## Sb$_{4}$Se$_{3}$Te$_{3}$(010) surface in No. 12, 6.2 Å thin film
r²SCAN results
electron work function: 4.85 eV

## RuCoNiAl in F-43m, (110) surface, 6.1 Å film
GGA-PBEsol results
electron work function: 4.90 eV